LDA run on CaSr2BaSe4 (Cmmm), -0.75% biaxial strain in the (010) plane finished: strain energy Es = 1.540 meV atom⁻¹, avg. in-plane stress (+ = tension) = -0.997 GPa
EAM (force field) run on PdPt5 (Cmmm), +1.5% shear strain between [001] and [100] finished: strain energy Es = 0.853 meV atom⁻¹, shear stress = 1.208 GPa
PET-OMat-S (machine-learned potential) run on NbRh2Al3 (P4/mmm), +2% biaxial strain in the (001) plane finished: strain energy Es = 8.547 meV atom⁻¹, avg. in-plane stress (+ = tension) = 4.630 GPa
HISS run on PbSi4C (Imm2), -3.6% uniaxial strain along [010], other dimensions held (remark: doubtful) finished: strain energy Es = 13.73 meV atom⁻¹
PET-OMAD-S (machine-learned potential) run on Al2In3Sc3N8 (P2/m), -2% uniaxial strain along [010] finished: strain energy Es = 4.663 meV atom⁻¹, uniaxial normal stress (compression negative) = -6.912 GPa
rVV10 run on AlAsSiSe (P3m1), +1% uniaxial strain along [11-20] finished: strain energy Es = 0.739 meV atom⁻¹, uniaxial normal stress (compression negative) = 0.938 GPa
PET-OMAD-S (machine-learned potential) run on Rh10ScZr (C2/m), -2.25% uniaxial strain along [100] finished: strain energy Es = 5.639 meV atom⁻¹, uniaxial normal stress (compression negative) = -5.558 GPa
MACE-MPA-0 (machine-learned potential) run on In3Pd2 (P-3m1), +2.4% uniaxial strain along [0001], other dimensions held finished: strain energy Es = 5.352 meV atom⁻¹, uniaxial normal stress (compression negative) = 3.271 GPa